1. Cl on Si sites at the coincidence-matched Ru(0001)/B20 CoSi(001) interface, 1 solute per 0.96 nm², 5:15 surface unit cell match, twist angle 11.6°, Ru strain 2.5% and -1.4%: RPBE (remark: not checked against measurements; an idealized interface, with no sites tried inside the Ru; the interface was relaxed in a higher electronic state) energy change on moving the solute from a substitutional site in bulk CoSi to the most stable segregation site -1.35 eV
2. Cu substituting for Si at the coincidence interface of B20 CoSi(001) with Ta-terminated WC-type TaN(0001), one solute atom per 1.54 nm², matched at 8:21 surface cells, rotated by 0°, TaN strained by -0.5% and -1.5%: PBEsol (remark: not checked against measurements; an idealized interface, with no sites tried inside the TaN; the interface was relaxed in a higher electronic state) energy change on moving the solute from a substitutional site in bulk CoSi to the most stable segregation site -0.83 eV